Calculated properties

rev-vdW-DF2 run on *SiI2N(CH3)2 → *N(CH3)2 + *SiI2 on the Si-terminated (10-12) facet of TaSi2 (remark: this method missed its lab check) finished: activation barrier relative to the adsorbed reactant = 0.58 eV
RPBE//rev-vdW-DF2 run on the reaction Rh(EtCp)(cod)* → Rh(EtCp)* + cod* on Rh(111), cod: 1,5-cyclooctadiene (remark: DFT didn't follow the whole path; the reactant is unbound in this method, so this means little) finished: activation barrier relative to the adsorbed reactant = 1.86 eV
optB88-vdW//rev-vdW-DF2 run on reaction Al(C2H5)(Cp)* → Al(Cp)* + C2H5* on Al-terminated γ-TiAl(110) (remark: the same calculation in rev-vdW-DF2 missed its lab check; the saddle has no imaginary mode on a rigid slab) finished: activation barrier relative to the adsorbed reactant = 0.02 eV
r²SCAN+rVV10//rev-vdW-DF2 run on *AlH2I → *AlH2 + *I on Al3Ti(110) (Al-terminated) (remark: the same calculation in rev-vdW-DF2 missed its lab check) finished: activation barrier relative to the adsorbed reactant = 0.25 eV, transition-state energy referenced to the vapor-phase reactant = -2.04 eV
optB88-vdW//rev-vdW-DF2 run on SiHF2* dissociation into SiHF* and F* on the Si-terminated C49-TiSi2(021) surface (a < c < b) (remark: the same calculation in rev-vdW-DF2 missed its lab check) finished: activation barrier relative to the adsorbed reactant = 0.76 eV
r²SCAN+rVV10//rev-vdW-DF2 run on surface reaction CCCC_ads → CCC_ads + C_ads over Ru(0001) (remark: the same calculation in rev-vdW-DF2 missed its lab check) finished: activation barrier relative to the adsorbed reactant = 1.05 eV
RPBE//rev-vdW-DF2 run on SiBr* → Br* + Si* on Si-terminated tetragonal WSi2(112) finished: activation barrier relative to the adsorbed reactant = 0.24 eV
rev-vdW-DF2 run on the reaction IrCp(CO)2* → Ir(cyclo[CCHCHCHCH])(CO)2* + H* on Al/Ir-terminated IrAl(110) (remark: this method missed its lab check) finished: activation barrier relative to the adsorbed reactant = 0.68 eV, transition-state energy referenced to the vapor-phase reactant = -2.19 eV
rev-vdW-DF2 run on BC(a) → B(a) + C(a) bond-breaking step on the Ir(111) slab (remark: this method missed its lab check) finished: activation barrier relative to the adsorbed reactant = 0.94 eV
optB88-vdW//rev-vdW-DF2 run on reaction AlH3(N(CH3)3)* → AlH2(N(CH3)3)* + H* on Al-terminated θ-CuAl2(001) (remark: the same calculation in rev-vdW-DF2 missed its lab check) finished: activation barrier relative to the adsorbed reactant = 0.69 eV, transition-state energy referenced to the vapor-phase reactant = -1.04 eV
optB88-vdW//rev-vdW-DF2 run on MoH2* → MoH* + H* on Mo(110) (remark: the same calculation in rev-vdW-DF2 missed its lab check) finished: activation barrier relative to the adsorbed reactant = 0.29 eV
r²SCAN+rVV10//rev-vdW-DF2 run on the reaction SiH2* → SiH* + H* on Co/Si-terminated CoSi(100) precovered with 12.8 Si per nm², 1.17 nm² cell (remark: the same calculation in rev-vdW-DF2 missed its lab check on clean surfaces' barriers; the surface itself rearranges; the slab's lower magnetic state isn't used) finished: activation barrier relative to the adsorbed reactant = 1.11 eV, coverage-induced shift of the transition-state energy from its clean-surface value, both relative to the gas phase = 1.69 eV
optB88-vdW//rev-vdW-DF2 run on *Al(CH3CH(CH2)CH3)(acac) → *Al(acac) + *CH3CH(CH2)CH3 over RhAl(110) (Al/Rh termination, acac = acetylacetonate), acac: acetylacetonate (remark: the same calculation in rev-vdW-DF2 missed its lab check) finished: activation barrier relative to the adsorbed reactant = 0.98 eV
RPBE//rev-vdW-DF2 run on *Ta(CH3)3Cl2 → *Ta(CH3)3Cl + *Cl on Al3Ta(110) (Al-terminated) (remark: an adsorbed state has a lower form, perhaps behind a barrier; the reactant is unbound in this method, so this means little) finished: activation barrier relative to the adsorbed reactant = 0.60 eV
rev-vdW-DF2 run on the reaction CH2N(CH2)NH2* → CH2NCH2* + NH2* on Cu(111) (remark: this method missed its lab check) finished: activation barrier relative to the adsorbed reactant = 0.83 eV
RPBE//rev-vdW-DF2 run on the reaction TaNCl* → TaCl* + N* on N-terminated ε-TaN(10-11) (remark: the saddle has no imaginary mode on a rigid slab) finished: activation barrier relative to the adsorbed reactant = 1.36 eV